First-principles data

DFT-PBEsol gives interstitial Mg in rutile SnO2 in P42/mnm (charge +2) an on-site force constant of Mg along the softest direction of 5.2 eV/Å², a Mg self-force constant in the principal direction of intermediate stiffness of 12.4 eV/Å² and a maximum principal value of the onsite force-constant tensor Φii of the magnesium atom of 29.3 eV/Å².